We ran DFT-r2SCAN on a Bi-on-As substitution (Bi_As) (site 2 of 6) in ordered In0.375Ga0.625P0.25As0.75 (space group Cm, monoclinic) (1 of 18 replaced) and found that its theoretical E_gap (HOMO-LUMO) is 0.191 eV. We ran DFT-HSE06 on a W-on-Al substitution (W_Al) in Ti4AlN3 (space group P6_3/mmc, hexagonal) (W doping level: 25%) and found that its theoretical E_gap (HOMO-LUMO) is 0.000 eV. When Mg2Ac4Ni2O11N (space group Pm, monoclinic) (dopants on nearby sites) is calculated with DFT-HSE06, the theoretical E_gap (HOMO-LUMO) is 1.453 eV, the total spin moment ms of the cell is 2 Bohr magnetons and the largest single-site spin moment (m_max) is 0.881 Bohr magnetons. When a P-on-Si substitution (P_Si) (site 7 of 7) in Sn3Ge2Si7 (space group P3m1, trigonal) (1 of 21 replaced) is calculated with SG4, the theoretical E_gap (HOMO-LUMO) is 0.000 eV. When the neutral Cu self-interstitial (Cu_i) in SrCa2CuF8 (space group P-1, triclinic) (simulation box of 36 atoms) is calculated with DD-r2SCANH, the theoretical E_gap (HOMO-LUMO) is 3.844 eV, the total spin moment ms of the cell is 2 Bohr magnetons and the largest single-site spin moment (m_max) is 0.902 Bohr magnetons. We ran DFT-HSE06 on a neutral Sn vacancy (V_Sn) in ordered Sn0.125Ge0.625Si0.25 (space group Pmm2, orthorhombic) (simulation box of 32 atoms) and found that its theoretical E_gap (HOMO-LUMO) is 0.000 eV. When a neutral As antisite on the In site (As_In) (site 3 of 7) in In7PAs4Sb2 (space group R3m, rhombohedral) (simulation box of 42 atoms) is calculated with DFT (LDA), the theoretical E_gap (HOMO-LUMO) is 0.000 eV. We ran DFT-HSE06 on a neutral Mo vacancy (V_Mo) (next to 2 S and 4 Te) in ordered W0.25Mo0.75STe (space group Pmm2, orthorhombic) (simulation box of 24 atoms) and found that its theoretical E_gap (HOMO-LUMO) is 0.000 eV.